DFT results

compound, method, result
Fm-3m RbF(100) on P-43m Cu3NbSe4(100), r2SCAN+rVV10, shortest film–substrate distance 1.89 Å
Fm-3m TiC(100) on Fm-3m CdO(100), r2SCAN+rVV10, shortest film–substrate distance 2.13 Å; interface dipole potential 0.452 eV
cubic CaF2(110) grown on orthorhombic SrBi2Ta2O9(100), r2SCAN+rVV10, shortest film–substrate distance 2.25 Å
cubic TiN(100) grown on orthorhombic DyCl3(001), r2SCAN+rVV10, shortest film–substrate distance 2.73 Å; interface dipole potential -1.24 eV
cubic Au(111) grown on orthorhombic NiSi(111), r2SCAN+rVV10, shortest film–substrate distance 2.46 Å
"Fm-3m LaBi(100) on Fm-3m Li3Sb(110), fit 2", r2SCAN+rVV10, shortest film–substrate distance 2.84 Å; interface dipole potential -0.0553 eV
hexagonal Tm(10-10) grown on cubic ZnS(100), r2SCAN+rVV10, shortest film–substrate distance 2.67 Å; interface dipole potential -2.49 eV
"hexagonal La(0001) grown on hexagonal ZnO(0001)B, fit 2", r2SCAN+rVV10, shortest film–substrate distance 2.41 Å; interface dipole potential 0.603 eV
Pa-3 PdSb2(100) on Fm-3m RbH(100), r2SCAN+rVV10, shortest film–substrate distance 1.80 Å; interface dipole potential 2.03 eV
cubic YZn(110) grown on cubic GeTe(110), r2SCAN+rVV10, shortest film–substrate distance 2.46 Å; interface dipole potential -1.32 eV
hexagonal Ru(10-11) grown on tetragonal SrCu2O2(100), r2SCAN+rVV10, shortest film–substrate distance 2.16 Å; interface dipole potential 1.77 eV
I4/mmm NbGa3(001) on Fm-3m CaO(100), r2SCAN+rVV10, shortest film–substrate distance 2.08 Å; interface dipole potential 1.87 eV